MgZn₂Se₃ (Cc, #9), Br_Se | a hydrogen-like model (on r2SCAN's band mass) (remark: a hydrogen-like estimate) | defect's deepest level by HSE06, from the nearer band edge: 0.03 eV | dopant donor level below the conduction-band bottom, by HSE06: 0.03 eV
HfZr₂Se₆ (P3̄m1, #164), Hfᵢ | the study of a defect in HSE06 (with r2SCAN+rVV10's lattice and size correction) | defect's deepest level by HSE06, from the nearer band edge: 0.26 eV
RbV₃O₈ (P2₁/m, #11), F_O | the study of a defect in HSE06 (on r2SCAN's structures) | defect's deepest level by HSE06, from the nearer band edge: 1.05 eV | dopant donor level below the conduction-band bottom, by HSE06: 1.05 eV
ordered Sn₀.₇₅Ge₀.₂₅O₂ (Immm, #71), W_Ge | the study of a defect in HSE06 (with r2SCAN's lattice and size correction) | defect's deepest level by HSE06, from the nearer band edge: 1.03 eV
NdSb3Se6 (P21/m), interstitial Nd | the study of a defect in HSE06 (with r2SCAN+rVV10's lattice and size correction) (remark: 4f levels left out) | defect's deepest level by HSE06, from the nearer band edge: 0.12 eV
orthorhombic inverse perovskite Sr₃SiO, La_Sr | a hydrogen-like model (on r2SCAN+rVV10's band mass) (remark: a hydrogen-like estimate) | defect's deepest level by HSE06, from the nearer band edge: 0.00 eV | La's donor level below the conduction-band bottom, by HSE06: 0.00 eV
ordered Cd₀.₆Zn₀.₄Te₀.₂Se₀.₈ (Imm2, #44), Ga_Cd | a hydrogen-like model (on r2SCAN+rVV10's band mass) (remark: a hydrogen-like estimate) | defect's deepest level by HSE06, from the nearer band edge: 0.01 eV | Ga's donor level below the conduction-band bottom, by HSE06: 0.01 eV
V₂O₅ (Pnma, #62), Mo_V | the study of a defect in HSE06 (with r2SCAN+rVV10's lattice and size correction) | defect's deepest level by HSE06, from the nearer band edge: 1.15 eV | dopant donor level below the conduction-band bottom, by HSE06: 1.15 eV
ordered GeSe₀.₈₇₅S₀.₁₂₅ (P1̄, #2), Cl_Se | a hydrogen-like model (on r2SCAN+rVV10's band mass) (remark: a hydrogen-like estimate) | defect's deepest level by HSE06, from the nearer band edge: 0.01 eV | Cl's donor level below the conduction-band bottom, by HSE06: 0.01 eV
CdSiN₂ (Pna2₁, #33), Ta_Si | a hydrogen-like model (on r2SCAN's band mass) (remark: a hydrogen-like estimate) | defect's deepest level by HSE06, from the nearer band edge: 0.04 eV | Ta's donor level below the conduction-band bottom, by HSE06: 0.04 eV
Hg₃(BO₃)(PO₄) (Pna2₁, #33), F_O | a hydrogen-like model (on r2SCAN's band mass) (remark: a hydrogen-like estimate) | defect's deepest level by HSE06, from the nearer band edge: 0.03 eV | dopant donor level below the conduction-band bottom, by HSE06: 0.03 eV
zircon-type LaVO₄, Scᵢ | the study of a defect in HSE06 (with r2SCAN's lattice and size correction) | defect's deepest level by HSE06, from the nearer band edge: 2.19 eV
Sc₂MoO₆ (P4₂/mnm, #136), F_O | the study of a defect in HSE06 (with r2SCAN's lattice and size correction) | defect's deepest level by HSE06, from the nearer band edge: 0.47 eV | dopant donor level below the conduction-band bottom, by HSE06: 0.47 eV
Bi2GeTe4 (R-3m), Hf on Bi's site | a hydrogen-like model (on r2SCAN+rVV10's band mass) (remark: a hydrogen-like estimate) | defect's deepest level by HSE06, from the nearer band edge: 0.00 eV | Hf's donor level below the conduction-band bottom, by HSE06: 0.00 eV
Ag2Zn3F8 (C2/m), Ga on Zn's site | a hydrogen-like model (on r2SCAN's band mass) (remark: a hydrogen-like estimate) | defect's deepest level by HSE06, from the nearer band edge: 0.12 eV | dopant donor level below the conduction-band bottom, by HSE06: 0.12 eV
ordered InSb₀.₅As₀.₅ (P4̄m2, #115), Te_As | a hydrogen-like model (on r2SCAN+rVV10's band mass) (remark: a hydrogen-like estimate) | defect's deepest level by HSE06, from the nearer band edge: 0.00 eV | Te's donor level below the conduction-band bottom, by HSE06: 0.00 eV